According to HSEsol, BeHgSn2As4 [No. 121] has a computed smallest valence-to-conduction band gap at the same k-point of 0.497 eV.